Calculated properties

MgSbF₅ (space group Immm) | DFT-PBEsol | energy of formation -2.75 eV/atom
SiSe (space group F4̄3m) | MACE-MPA-0 (machine-learned potential) (remark: doubtful: it includes the strain energy of another functional's geometry) | energy of formation 0.38 eV/atom
Hf₂TiAl₃C₂ (hafnium titanium aluminum carbide) (space group P3m1) | RPA@PBEsol (remark: doubtful: it includes the strain energy of another functional's geometry) | energy of formation -0.10 eV/atom
BeCu2PbTe4 (space group P1) | SevenNet-0 (machine-learned potential) | energy of formation -0.20 eV/atom
cubic perovskite SrSiO₃ | WC | energy of formation -2.88 eV/atom; vs lab value: SrSiO3 (C2/c): formation enthalpy -371.2 kcal/mol (single crystal, 298 K)
Mg-Zr-Ag compound Mg₄ZrAg₅ (space group P4/mmm) | DFT (LDA) (remark: doubtful: it includes the strain energy of another functional's geometry) | energy of formation -0.22 eV/atom
CdPb4SeTe4 (space group Imm2) | SG4 | energy of formation -0.35 eV/atom
RbKHgSb (space group P-6m2) | DFT-r2SCAN | energy of formation -0.36 eV/atom
Cs4TaV3N8 (space group P-4m2) | MACE-MPA-0 (machine-learned potential) | energy of formation -0.80 eV/atom
Ni-Cu-In compound Ni₂CuIn₂ (space group P3m1) | MACE-MPA-0 (machine-learned potential) | energy of formation -0.07 eV/atom
Ca-Sr-Pd compound CaSr₃Pd (space group I4mm) | AM05 | energy of formation -0.23 eV/atom
ZnInPSe (space group R3m) | RPA@r2SCAN (remark: doubtful: it includes the strain energy of another functional's geometry) | energy of formation -0.58 eV/atom